Computed values

| Crystal | Symmetry | Theory | Volume [Å³/atom] |
|---|---|---|---|
| intermetallic La<sub>3</sub>Hg | #139 | MACE-MPA-0 (machine-learned potential) | 31 |